DFT results

1. zinc-blende Ge0.5Si0.5, Mn dopant on a Ge site (Mn_Ge): DD-RSH-CAM (remark: this method missed its lab check) maximum stable charge state 0.00 e
2. hydrogenated amorphous silicon carbonitride (a-SiCN:H, 39 at.% H, Si36N22C28H54 cell), reaction Si-N + HF → Si-F + H-N of one molecule with one Si-N bond, at one 1.79 Å bond picked for a low product, with the attacked Si bonded to 4 N, and the leaving N to 3 Si at angles of 112° and 127° to the bond, in the product: r2SCAN+rVV10 (remark: the glass is a bond-switching model; the molecule splits at another bond first) net Bader charge of the silicon atom under attack 3.16 e, Bader effective charge of the departing N atom -2.02 e, partial charge (Bader) on the molecule's F -0.87 e, net Bader charge on the transferring H 0.45 e
3. gas-phase ion-pair formation e⁻ + Nb(NMe2)4 → Nb(NMe2)3⁺ + NMe2⁻ + e⁻: PBE0-D3(BJ)//ωB97X-D3(BJ) (remark: not checked against measurements) thermochemical threshold E_th(0 K) 8.12 eV
4. gaseous IrF2(OH), name: difluoro(hydroxo)iridium: ωB97M-V//ωB97X-D3(BJ) (remark: not checked against measurements) VIE 10.53 eV, adiabatic ionization energy (AIE) 9.88 eV, vertical electron affinity 2.14 eV, EA_ad 2.65 eV, E(neutral) − E(anion) at the anion's equilibrium geometry 3.04 eV
5. Ru(0001) with 6.0 Cl per nm² on its terrace, etch step *RuOCl2 + *Cl → RuOCl3(g) (the Ru is an adatom, and takes Cl from the terrace), 1.01 nm² cell: r2SCAN+rVV10 (remark: not checked against measurements; the open-shell product is less sure) largest cumulative energy rise from any state to a later one on the reaction and desorption pathway 4.49 eV
6. baddeleyite-type HfO₂, Tc atom occupying a Hf lattice site, total magnetization (μB): 2 for q = +1, 3 for q = 0: HISS (remark: the host also self-traps holes; such values missed their lab check) vertical optical emission energy, defect to valence band, charge 0 before capture 0.69 eV, vertical photoionisation energy for hole release from charge state +1 3.84 eV
7. NiAl(110) (clean surface), In atom (bonded to 3 Cl, and to Ni of the surface) of intact adsorbed InCl3, coverage 1.08 per nm²: RPBE ΔSCF on r2SCAN+rVV10 geometries (remark: not checked against measurements) shift in In 3d5/2 core ionisation energy (binding energy plus adsorbate-free surface work function) relative to indium attached to 3 Cl in InCl3 gas -4.05 eV
8. amorphous Al2O3 with 7.2 OH per nm², reaction O-H* + MoCp2H2 → O-MoH2(C5H5)* + CpH (MoCp2H2 = bis(cyclopentadienyl)dihydridomolybdenum) at a full inhibitor layer of acetylacetone (enol) (bound by Hacac + OH* → C5H7O2* + H2O; 3.6 per nm²), less one molecule per cell,, 1.11 nm² cell: r2SCAN+rVV10 (remark: not checked against measurements; one patch of a glass that a learned potential made; the slab has a lower form) ΔE_rxn (separated reactants → adsorbed products) 1.85 eV
9. InGaZnO4 quenched into the amorphous state at 3 K ps⁻¹, Zn atom (neighbours O at 1.87, 1.98, 2.02 and 2.43 Å; H at 1.70 Å; nearest metal Zn at 2.80 Å; 1.7 Å from the defect) at an O vacancy holding one H (charge 0; as H on metal; the missing O was bonded to 2 In, 1 Ga and 1 Zn; nearest metals In at 1.6 Å, Ga at 2.3 Å, Zn at 2.3 Å, In at 2.4 Å and Ga at 3.4 Å): HSE06 on r2SCAN geometries (remark: a learned potential made the glass; it may ionize in a larger cell; this form is never the stable one in HSE06) atomic s spin population ρ_s in the PAW sphere 0.005 electrons, α minus β p-electron population in the atom's PAW sphere 0.008 electrons, net spin of d character in the atom's projector augmented-wave sphere 0.004 electrons
10. one F atom replacing one O atom in amorphous In-Ga-Zn oxide (In:Ga:Zn atomic ratio 10:1:1), at an O site originally bonded to In at 2.07 Å, In at 2.10 Å, In at 2.16 Å: HSE06 (relaxed in HSE06) (remark: a learned potential made the glass; not checked against measurements; one site in one model) O vacancy filling energy relative to ½F2 (q = 0 empty, q = +1 filled, E_F at the CBM, negative if exothermic) -4.83 eV
11. cubic CdS (space group F-43m, no. 216), N in an interstitial position (N_i): r2SCAN with HSE06 band edges (remark: a lower state may be missing) trap level E_t − E_v (+/0) 1.45 eV, trap depth E_c − E_t (+/0) 0.66 eV
12. amorphous In-Ga-Zn-O (In:Ga:Zn = 3:1:1), O atom (bonded to 2 In, 1 Ga and 1 Zn; 3.21 Å from the defect) at an O vacancy holding one H (charge +1; as H on metal; the missing O was bonded to 2 In and 2 Zn; nearest metals Zn at 1.8 Å, In at 2.2 Å, Zn at 2.6 Å, In at 3.1 Å and Ga at 3.1 Å): DFT (r2SCAN) (remark: such values missed their lab check; a learned potential made the glass) C_Q (e²qQ/h) of ¹⁷O 2.93 MHz, electric field gradient asymmetry parameter 0.03
13. 4H-SiC (space group P63mc), vacancy of Si next to interstitial H, 4H polytype, charge -1, C3v symmetry, local vibrational mode: the 2nd highest of 3, a bend or wag of H across its bond to C, 2-fold degenerate: PBEsol at r2SCAN's lattice (remark: the ground state's spin is unsure) harmonic vibrational frequency 978 1/cm
14. amorphous Si3N4 film surface with NH2 and NH site densities of 4.3 and 4.3 nm⁻², respectively, reaction N-H* + SiH2I2 → N-SiH2I* + HI, 1.16 nm² cell: ωB97M-V//r2SCAN+rVV10 with a CCSD(T) cluster correction (remark: not checked against measurements; its edge-sharing tetrahedra may be unusually reactive; one patch of a glass that a learned potential made; the slab has a lower form) energy of the separated products relative to the separated reactants -0.39 eV
15. bare wurtzite ZnO(10-10), surface Zn atom (bonded to 3 O, and to N of the adsorbate; 0.2 Å above the adsorbate-free surface's top heavy atom) beside the adsorbed product of the step Hf(NMe2)3* → Hf(NMe2)2* + NMe2* (earlier: Hf(NMe2)4 dissociates at its bond to NMe2), coverage 0.75 per nm²: PBEsol ΔSCF on r2SCAN+rVV10 geometries (remark: its lab check passed, but had no case like this; the product may have lower forms) Zn 2p3/2 binding energy shift relative to the substrate peak 0.77 eV
16. Ge–H bond-breaking reaction of GeH(SiH3)(OH)–H, a cluster model for SiGe, with OH⁻(aq), 3 further explicit waters, etchant at 1 mol/L, an alternative to the lowest path found, associative path: DLPNO-CCSD(T)/CBS//B3LYP-D4 plus ωB97M-V/SMD solvation (remark: this method missed its lab check; ωB97M-V's barriers for Ge and SiGe are far above those from measured etch rates) activation free energy at 25 °C (largest rise from the reactants or any earlier minimum) 122.1 kJ mol⁻¹